{"compound": "HF/fluorinated In₂O₃(111) (bixbyite, 1.1 HF per nm² adsorbed on a surface with 3.4 bridging F per nm²)", "system": "1.78 nm² cell", "method": "r2SCAN+rVV10", "remark": "a rebuilt layer, which a real surface needn't reach; from a provisional projection", "mean ICOHP for F-In pairs where the added F binds to 1 In [eV]": -4.68, "ICOBI_avg (F–In) for added F with 1 F–In bonds": 0.47}
{"compound": "rearranged variant of OH/a-InGaZnO₄ after 5.2 F-for-OH substitutions per nm²", "system": "1.16 nm² cell", "method": "r2SCAN+rVV10", "remark": "from a provisional projection; one patch of a glass that a learned potential made", "mean F-In ICOHP (added F bonded to 1 Ga and 1 In) [eV]": -3.19, "mean F-In bond order ICOBI (added F bonded to 1 Ga and 1 In)": 0.32, "mean F-Ga ICOHP (added F bonded to 1 Ga and 1 In) [eV]": -4.87, "mean F-Ga bond order ICOBI (added F bonded to 1 Ga and 1 In)": 0.44}